DFT results

GGA-PBEsol gives SmRuGe (P4/nmm) an a of 4.269 Å, a c-axis lattice parameter of 6.710 Å, a calculated density of 8.800 g cm⁻³, a ⟨dNN⟩ of 2.666 Å and a smallest interatomic separation of 2.484 Å. GGA-PBEsol gives the (11-20) surface of ZrPdSn (P6_3/mmc) (9.3-Å-thick slab) a surface energy σ of 1.5 J/m2. r²SCAN predicts that the (110) surface of wolframite-type FeMoO4 (7.1-Å-thick slab) (remark: doubtful) has an electron work function of 5.6 eV. GGA-PBEsol predicts that the (110) surface of chalcopyrite CuGaTe2 (I-42d) (6.4-Å-thick slab) has a surface energy σ of 0.4 J/m2. GGA-PBEsol predicts that the (100) surface of BaInGa2Ge (C2) (9.7-Å-thick slab) has a computed energy band gap of 0.0 eV. MS1 predicts that neutral antisite calcium on the tin sublattice in CaLaAuSn (F-43m) (supercell size: 32 atoms) has a computed energy gap between occupied and unoccupied states of 0.000 eV. r²SCAN predicts that a neutral selenium vacancy (next to 1 Ta and 2 W) in a sheet of TaWS2Se2 (supercell size: 36 atoms) has a near-Fermi-level density of states (DOS, window half-width ≈ 0.4 eV) of 0.371 states/eV per atom. PBEsol+DMFT predicts that HfFeGe (P4/nmm) has a long-time d-shell moment in the paramagnet (maximum over sites) of 0.309 Bohr magnetons, a highest instantaneous on-site magnetic moment of the d electrons of 1.741 Bohr magnetons and a m*/m_band of 1.341. r²SCAN predicts that SnSiCo6Ge4 (P6/mmm) has a formation energy per atom of -0.1 eV/atom. HSE12 predicts that the (101) surface of Zr4PtSi (P4/mcc) (4.2-Å-thick slab) (remark: doubtful: it includes the strain energy of another functional's geometry) has a surface energy σ of 1.9 J/m2. r²SCAN predicts that Nb3Ru (Pm-3n) has an a of 5.141 Å. r²SCAN predicts that Cr3PtN (R-3m) (remark: not the ground state; doubtful) has a near-Fermi-level density of states (DOS, window half-width ≈ 0.4 eV) of 1.220 states/eV per atom. r²SCAN gives Nb2Ni (I4/mcm) an a of 6.203 Å and a c-axis lattice parameter of 4.859 Å. GGA-PBEsol gives Sc4PdAg3 (P4/mmm) a C33 of 123.2 GPa, a C44 of 46.13 GPa, a VRH Poisson's ratio of 0.346, a longitudinal sound velocity vl (polycrystalline) of 4.634 km s⁻¹, a vt (polycrystal) of 2.246 km s⁻¹ and a Debye temperature from elastic constants of 282.3 K. PET-OMat-S (machine-learned potential) predicts that an iron-for-iridium substitution (next to 6 Ir, 2 Ru and 5 Si) in RuIr3Si2 (Pmc2_1) (1 of 12 replaced) has an energy of substitution of 0.4 eV. AM05 gives Y2PdAuAl4 (Amm2) a near-Fermi-level density of states (DOS, window half-width ≈ 0.4 eV) of 0.307 states/eV per atom.